| Compound | System | Method | Remark | Result |
|---|---|---|---|---|
| pristine monoclinic HfO2(-111) | surface O atom (bonded to 3 Hf, and to Ta of the adsorbate; 1.0 Å below the adsorbate-free surface's top heavy atom; one of 2 alike) beside reacted TaF5 (split into F4Ta (on Hf and O) and F (on Hf)), coverage 0.76 per nm² | HSE06 ΔSCF on r2SCAN+rVV10 geometries | its lab check passed, but had no case like this; other products may be lower | O 1s BE (vs. E_vac of the adsorbate-free surface, one-point calibration to experiment) 535.55 eV; O 1s binding energy shift relative to the substrate peak 0.07 eV |
| fluorinated hexagonal (wurtzite) ZnO(10-10) with a surface F density of 11.9 nm⁻² | surface O atom (bonded to 3 Zn; 2.7 Å below the adsorbate-free surface's top heavy atom) beside intact adsorbed acetylacetone (enol), coverage 0.75 per nm² | PBEsol ΔSCF on r2SCAN+rVV10 geometries | its lab check passed, but had no case like this; the surface is metastable, as it has a lower form; at best metastable, as a reacted form is lower; a bond of the surface opens | O 1s BE (vs. E_vac of the adsorbate-free surface, one-point calibration to experiment) 536.61 eV; O 1s binding energy shift relative to the substrate peak -0.59 eV |
| α-cristobalite SiO2(101) with 4.9 single silanols per nm² | O atom (in C2H6O3P; bonded to C and P; one of 2 alike) of the adsorbed product of the step O-H* + PO(OMe)3 → O-PO(OMe)2* + MeOH, coverage 0.61 per nm² | PBEsol ΔSCF on r2SCAN+rVV10 geometries | its lab check passed, but had no case like this; the product may have lower forms | O 1s BE (vs. E_vac of the adsorbate-free surface, one-point calibration to experiment) 539.38 eV; O 1s binding energy shift relative to the substrate peak 1.44 eV |
| clean Cu2O(111) | surface O atom (bonded to 3 Cu, and to C of the adsorbate; 0.2 Å below the adsorbate-free surface's top heavy atom) beside intact adsorbed hexafluoroacetylacetone (enol), coverage 0.81 per nm² | HSE06 ΔSCF on r2SCAN+rVV10 geometries | its lab check passed, but had no case like this; another termination may be more stable; the surface is metastable, as it has a lower form; includes a rearrangement of the slab; at best metastable, as a reacted form is lower | O 1s BE (vs. E_vac of the adsorbate-free surface, one-point calibration to experiment) 537.25 eV; O 1s binding energy shift relative to the substrate peak 1.57 eV |
| clean (110) surface of tungsten | O atom (bonded to S) of intact adsorbed MeSO3H, coverage 0.88 per nm² | PBEsol ΔSCF on r2SCAN+rVV10 geometries | its lab check passed, but had no case like this; at best metastable, as a reacted form is lower; a charge-transfer final state, so the main line may lie higher | O 1s binding energy (referenced to the Fermi level, calibrated to one measured line) 532.53 eV |
| hydroxylated monoclinic ZrO2(-111), with 4.5 bridging OH per nm² | surface O atom (bonded to H and Zr; accepting an H bond from O; 0.3 Å above the adsorbate-free surface's top heavy atom) beside intact adsorbed Ti(NMe2)4, coverage 0.75 per nm² | r2SCAN ΔSCF on r2SCAN+rVV10 geometries | its lab check passed, but had no case like this; a bond of the surface opens | O 1s BE (vs. E_vac of the adsorbate-free surface, one-point calibration to experiment) 535.37 eV; O 1s binding energy shift relative to the substrate peak 0.71 eV; initial-state contribution to the substrate-referenced oxygen 1s binding-energy shift -0.29 eV; final-state relaxation term in BE(O 1s) − BE(substrate O 1s) 1.00 eV |